Task: estimate the r2SCAN+rVV10 result for NaTlCl2 in R-3m.
Answer: mean electron mass 0.61 electron masses

Q: What does r²SCAN give for Ag2Au9Ge in P4/mmm?
A: The permittivity at 633 nm (ε1) is -15 and the permittivity at 633 nm (ε2) is 12.

Task: estimate the r²SCAN result for Os2CeB2 in Fddd.
Answer: unscreened plasma energy of free electrons 2.50 eV, least unscreened plasma energy over polarisations 1.94 eV, lowest plasmon 17.61 eV, sunlight absorbed by an opaque piece 48 %, daylight through a 10 nm film 22 % and width of hyperbolic range 0.00 eV

Q: What does r²SCAN give for Ga5CuMg4 in I4?
A: The mean Bader basin volume (Mg) is 7.6 Å³, the mean Bader basin volume (Cu) is 20.6 Å³ and the mean Bader basin volume (Ga) is 28.1 Å³.